First-principles data

| Crystal | Space group | Method | Computed E_onset − Eg [eV] | Direct-transition absorption onset at α = 10 × 10⁴ cm⁻¹ [eV] | α_dir(589 nm) [per μm] | Ideal solar conversion efficiency of a 0.5 micron thick PV cell without phonon-assisted absorption [%] |
|---|---|---|---|---|---|---|
| YTaON2 | Pnma, orthorhombic | r2SCAN shifted to the HSE06 gap | 0.03 | 2.70 | 0.47 | 19.7 |